amorphous In-Zn oxide (In:Zn = 1:5), O atom (bonded to 4 Zn; 3.80 Å from the defect) at an O vacancy holding one H (charge -1; as H on metal; the missing O was bonded to 2 In and 1 Zn; nearest metals In at 1.7 Å, Zn at 1.8 Å, In at 2.6 Å, Zn at 2.8 Å and In at 3.0 Å) / HSE06 on r²SCAN geometries (remark: such values missed their lab check; a learned potential made the glass; it may ionize in a larger cell; metals trap two of the electrons, and in HSE06 such forms are almost never as stable as charge +1) / quadrupole coupling C_Q of ¹⁷O: 1.00 MHz
amorphous 1:3:2 indium-gallium-zinc oxide, O atom (bonded to 2 In and 2 Zn; 2.87 Å from the defect) at an O vacancy (charge +2; the missing O was bonded to 1 In and 2 Ga; nearest metals In at 2.2 Å, Ga at 2.4 Å, Ga at 2.8 Å, Ga at 2.9 Å and Zn at 3.0 Å) / r²SCAN (remark: such values missed their lab check; a learned potential made the glass) / quadrupole coupling C_Q of ¹⁷O: -1.84 MHz / field-gradient asymmetry η: 0.39
amorphous In-Ga oxide (In:Ga = 1:2), O atom (bonded to 3 Ga at 1.82 to 2.02 Å), defect-free, quenched sample 3 / r²SCAN with semicore states (remark: such values missed their lab check; a learned potential made the glass) / quadrupole coupling C_Q of ¹⁷O: 4.87 MHz
amorphous In-Ga-Zn oxide (In:Ga:Zn = 1:1:4), O atom (bonded to 1 Ga and 3 Zn; 2.85 Å from the defect) at an O vacancy with one H 3.4 Å away (charge -1; as H on metal; the missing O was bonded to 1 Ga and 2 Zn; the metals nearest to the vacant site are Zn at 1.6 Å, Zn at 1.7 Å, Zn at 2.1 Å, Zn at 2.2 Å and Zn at 3.3 Å) / LAK on r²SCAN geometries (remark: such values missed their lab check; a learned potential made the glass; it may ionize in a larger cell; metals trap two of the electrons, and in HSE06 such forms are almost never as stable as charge +1; includes a lasting rearrangement of the glass) / quadrupole coupling C_Q of ¹⁷O: 2.28 MHz
amorphous In-Ga-O with In:Ga = 1:5, O atom (neighbours Ga at 1.90 Å (which has 4 O), Ga at 1.93 Å (4 O), Ga at 1.97 Å (4 O); 1.5 Å from the defect) at an O vacancy (charge +2; the missing O was bonded to 3 Ga; nearest metals Ga at 1.4 Å, Ga at 2.2 Å, Ga at 2.4 Å, Ga at 3.4 Å and Ga at 3.5 Å) / LAK on r²SCAN geometries (remark: such values missed their lab check; a learned potential made the glass; the structure isn't a minimum in HSE06; includes a lasting rearrangement of the glass) / quadrupole coupling C_Q of ¹⁷O: 4.51 MHz / field-gradient asymmetry η: 0.38
amorphous 5:1:6 indium-gallium-zinc oxide, O atom (bonded to 3 In and 1 Zn; 2.75 Å from the defect) at an O vacancy with one H 2.6 Å away (charge -1; as H on metal; the missing O was bonded to 2 In and 2 Zn; the metals nearest to the vacant site are In at 1.6 Å, In at 1.9 Å, Zn at 2.6 Å, Zn at 2.7 Å and Zn at 2.9 Å) / HSE06 on r²SCAN geometries (remark: such values missed their lab check; a learned potential made the glass; it may ionize in a larger cell; metals trap two of the electrons, and in HSE06 such forms are almost never as stable as charge +1) / quadrupole coupling C_Q of ¹⁷O: 1.82 MHz
underdense amorphous InGaZnO₄ of density 5.53 g/cm³, O atom (bonded to 1 In, 1 Ga and 1 Zn; to 2 In, 1 Ga and 1 Zn without the defect; 3.57 Å from the defect) at an O vacancy with one H 2.7 Å away (charge -1; as H on metal; the missing O was bonded to 1 Ga and 2 Zn; the metals nearest to the vacant site are Ga at 1.4 Å, Zn at 1.8 Å, Ga at 2.9 Å, Zn at 3.4 Å and Ga at 3.7 Å) / r²SCAN (remark: such values missed their lab check; a learned potential made the glass; metals trap two of the electrons, and in HSE06 such forms are almost never as stable as charge +1) / quadrupole coupling C_Q of ¹⁷O: 3.91 MHz / field-gradient asymmetry η: 0.72
amorphous Ga-Zn-O with Ga:Zn = 2:1, O atom (bonded to 2 Ga and 1 Zn; 3.64 Å from the defect) at an O vacancy holding two H (charge +2; as one H on metal and a hydroxyl; the missing O was bonded to 2 Ga and 1 Zn; nearest metals Ga at 1.7 Å, Zn at 2.0 Å, Ga at 2.5 Å, Zn at 2.9 Å and Ga at 3.1 Å) / LAK on r²SCAN geometries (remark: such values missed their lab check; a learned potential made the glass; includes a lasting rearrangement of the glass) / quadrupole coupling C_Q of ¹⁷O: 5.23 MHz
amorphous 1:3:6 indium-gallium-zinc oxide, O atom (bonded to 1 In, 1 Ga and 1 Zn; 3.30 Å from the defect) at an O vacancy (charge +2; the missing O was bonded to 4 Zn; nearest metals Zn at 2.1 Å, Zn at 2.6 Å, Zn at 2.8 Å, Zn at 2.9 Å and Ga at 3.5 Å) / r²SCAN (remark: such values missed their lab check; a learned potential made the glass) / quadrupole coupling C_Q of ¹⁷O: 5.09 MHz / field-gradient asymmetry η: 0.10
amorphous In-Ga-Zn oxide (In:Ga:Zn = 2:1:2), O atom (bonded to 3 In and 1 Zn at 1.99 to 2.31 Å), defect-free, quenched sample 6 / LAK on r²SCAN geometries (remark: such values missed their lab check; a learned potential made the glass) / quadrupole coupling C_Q of ¹⁷O: 1.72 MHz
amorphous In-Ga-Zn oxide (In:Ga:Zn = 1:4:1), O atom (bonded to 1 In and 2 Ga at 1.82 to 2.17 Å), defect-free, quenched sample 5 / LAK on r²SCAN geometries (remark: such values missed their lab check; a learned potential made the glass) / quadrupole coupling C_Q of ¹⁷O: 5.02 MHz
amorphous Ga-Zn oxide (Ga:Zn = 1:5), O atom (bonded to 1 Ga and 3 Zn; 2.90 Å from the defect) at interstitial H (charge -1; as H on metal; nearest metals Zn at 1.7 Å, Zn at 1.8 Å, Zn at 2.8 Å, Zn at 3.3 Å and Zn at 3.4 Å) / HSE06 on r²SCAN geometries (remark: such values missed their lab check; a learned potential made the glass; usually not the lowest form at this charge) / quadrupole coupling C_Q of ¹⁷O: -2.78 MHz
amorphous In-Ga-Zn oxide (In:Ga:Zn = 2:3:1), O atom (bonded to 3 Ga; 3.96 Å from the defect) at interstitial H (charge +1; as a hydroxyl; nearest metals Ga at 2.3 Å, Zn at 2.5 Å, In at 2.6 Å, Ga at 3.0 Å and In at 3.2 Å) / HSE06 on r²SCAN geometries (remark: such values missed their lab check; a learned potential made the glass) / quadrupole coupling C_Q of ¹⁷O: 5.42 MHz
amorphous 3:2:1 indium-gallium-zinc oxide, O atom (bonded to 2 In and 1 Ga; 2.46 Å from the defect) at an O vacancy holding one H (charge -1; as H on metal; the missing O was bonded to 3 In; nearest metals In at 1.9 Å, In at 2.0 Å, In at 2.4 Å, In at 3.0 Å and Ga at 3.5 Å) / r²SCAN (remark: such values missed their lab check; a learned potential made the glass; metals trap two of the electrons, and in HSE06 such forms are almost never as stable as charge +1) / quadrupole coupling C_Q of ¹⁷O: 5.95 MHz / field-gradient asymmetry η: 0.06
amorphous In-Ga-O with In:Ga = 2:1, O atom (bonded to 1 In and 2 Ga; to 2 In and 2 Ga without the defect; 3.51 Å from the defect) at interstitial H (charge -1; as a hydroxyl; nearest metals Ga at 2.5 Å, In at 2.5 Å, In at 2.9 Å, In at 2.9 Å and Ga at 2.9 Å) / r²SCAN (remark: such values missed their lab check; a learned potential made the glass; metals trap two of the electrons, and in HSE06 such forms are almost never as stable as charge +1; includes a lasting rearrangement of the glass) / quadrupole coupling C_Q of ¹⁷O: 5.04 MHz / field-gradient asymmetry η: 0.40
amorphous In-Ga-O with In:Ga = 3:1, O atom (bonded to 3 In and 1 Ga at 1.89 to 2.41 Å), melt-quench model no. 8, without defects / LAK on r²SCAN geometries (remark: such values missed their lab check; a learned potential made the glass) / quadrupole coupling C_Q of ¹⁷O: -2.24 MHz
amorphous 2:1:3 indium-gallium-zinc oxide, O atom (bonded to 1 In, 1 Ga and 2 Zn; 3.85 Å from the defect) at an O vacancy holding two H (charge +2; as one H on metal and a hydroxyl; the missing O was bonded to 4 In; nearest metals In at 2.2 Å, In at 2.2 Å, In at 2.5 Å, Zn at 3.0 Å and In at 3.1 Å) / HSE06 on r²SCAN geometries (remark: such values missed their lab check; a learned potential made the glass; includes a lasting rearrangement of the glass) / quadrupole coupling C_Q of ¹⁷O: -3.12 MHz
amorphous Ga-Zn-O with Ga:Zn = 5:1, O atom (bonded to 2 Ga and 2 Zn; 3.90 Å from the defect) at an O vacancy (charge 0; the missing O was bonded to 3 Ga; nearest metals Ga at 1.3 Å, Ga at 1.4 Å, Ga at 3.0 Å, Ga at 3.2 Å and Ga at 3.5 Å) / r²SCAN (remark: such values missed their lab check; a learned potential made the glass; includes a lasting rearrangement of the glass) / quadrupole coupling C_Q of ¹⁷O: 4.47 MHz / field-gradient asymmetry η: 0.69
amorphous In-Zn-O with In:Zn = 1:2, O atom (bonded to 3 In and 1 Zn; 2.89 Å from the defect) at an O vacancy (charge +2; the missing O was bonded to 3 In and 1 Zn; nearest metals In at 2.2 Å, Zn at 2.2 Å, In at 2.5 Å, In at 2.5 Å and Zn at 3.2 Å) / LAK on r²SCAN geometries (remark: such values missed their lab check; a learned potential made the glass; includes a lasting rearrangement of the glass) / quadrupole coupling C_Q of ¹⁷O: -3.43 MHz
amorphous 1:2:1 indium-gallium-zinc oxide, O atom (bonded to 3 Ga; 3.35 Å from the defect) at interstitial H (charge +1; as a hydroxyl; nearest metals Ga at 2.4 Å, Ga at 2.5 Å, Zn at 2.9 Å, In at 3.1 Å and Ga at 3.2 Å) / LAK on r²SCAN geometries (remark: such values missed their lab check; a learned potential made the glass) / quadrupole coupling C_Q of ¹⁷O: 3.67 MHz
amorphous Ga-Zn-O with Ga:Zn = 1:1, O atom (bonded to 2 Ga and 1 Zn; 2.50 Å from the defect) at interstitial H (charge +1; as a hydroxyl; nearest metals Ga at 2.3 Å, Zn at 2.4 Å, Zn at 2.5 Å, Ga at 2.7 Å and Ga at 2.8 Å) / r²SCAN (remark: such values missed their lab check; a learned potential made the glass) / quadrupole coupling C_Q of ¹⁷O: 4.45 MHz / field-gradient asymmetry η: 0.75
amorphous 1:1:2 indium-gallium-zinc oxide, O atom (bonded to 4 Zn; 3.82 Å from the defect) at an O vacancy (charge 0; the missing O was bonded to 2 Ga and 1 Zn; nearest metals Zn at 1.5 Å, Ga at 1.8 Å, Ga at 2.1 Å, Zn at 3.1 Å and Zn at 3.3 Å) / LAK on r²SCAN geometries (remark: such values missed their lab check; a learned potential made the glass; includes a lasting rearrangement of the glass) / quadrupole coupling C_Q of ¹⁷O: -2.58 MHz
amorphous 5:1:3 indium-gallium-zinc oxide, O atom (bonded to 2 In and 1 Zn; 2.90 Å from the defect) at an O vacancy with one H 2.5 Å away (charge -1; as H on metal; the missing O was bonded to 2 In, 1 Ga and 1 Zn; the metals nearest to the vacant site are In at 1.8 Å, In at 1.9 Å, In at 2.7 Å, In at 3.3 Å and Ga at 3.6 Å) / HSE06 on r²SCAN geometries (remark: such values missed their lab check; a learned potential made the glass; it may ionize in a larger cell; metals trap two of the electrons, and in HSE06 such forms are almost never as stable as charge +1) / quadrupole coupling C_Q of ¹⁷O: 3.60 MHz
amorphous 10:1:1 indium-gallium-zinc oxide, O atom (bonded to 4 In at 2.08 to 2.28 Å), melt-quench model no. 7, without defects / r²SCAN with semicore states (remark: such values missed their lab check; a learned potential made the glass) / quadrupole coupling C_Q of ¹⁷O: -1.37 MHz